{"formula": "N substituting for O, with H added, near the a-Al2O3/a-InGaZnO4 interface", "case": "0.6 Å from interface 2 on the amorphous InGaZnO4 side", "xc": "TASK", "remark": "one site in one model; a metastable level in HSE06; the passivant doesn't stay bonded at the defect; includes a wider rearrangement of the stack; an unsure charge correction; the same calculation in HSE06 missed its lab check", "trap energy E_T − E_V for the +6/+5 transition, with respect to the a-InGaZnO4 valence band [eV]": 1.16}
{"formula": "Ga replacing Si near the interface of an amorphous SiO2 layer on amorphous InGaZnO4", "case": "within a-SiO2, 1.0 Å beyond interface 2, first shell of 4 O", "xc": "HSE06", "remark": "one site in one model; a metastable level; this method missed its lab check", "trap energy E_T − E_V for the 0/-1 transition, with respect to the a-InGaZnO4 valence band [eV]": 0.64, "E_c − E(0/-1), amorphous InGaZnO4 [eV]": 1.98, "trap energy E_T − E_V for the 0/-1 transition, with respect to the a-SiO2 valence band [eV]": 1.73, "E_c − E(0/-1), amorphous SiO2 [eV]": 5.74}
{"formula": "Cu on Ga's site near the interface of amorphous HfO2 on amorphous InGaZnO4", "case": "3.1 Å into the amorphous InGaZnO4 from interface 1", "xc": "HISS", "remark": "one site in one model", "trap energy E_T − E_V for the 0/-1 transition, with respect to the a-InGaZnO4 valence band [eV]": 1.41}